Compound & Space group & Case & Method & Result \\
\hline
BaGeTeO$_{6}$ & P312 & - & r2SCAN & density 5.44 g/cm^3; formation energy with respect to competing phases -55 meV/atom; cohesive energy per atom 4.76 eV atom⁻¹ \\
Rb$_{2}$VF$_{4}$ (rubidium vanadium fluoride) & I4/mmm & - & r2SCAN & calculated electronic band gap 1.9 eV \\
ZnBe2S3 & Cc & (33-1) surface & r2SCAN & γ$_{surf}$ 0.6 J/m² \\
ordered Mg$_{0.8}$Cd$_{0.2}$Se & I$\bar{4}$ & - & r2SCAN+rVV10 & magnetization M 0.0 μB/atom \\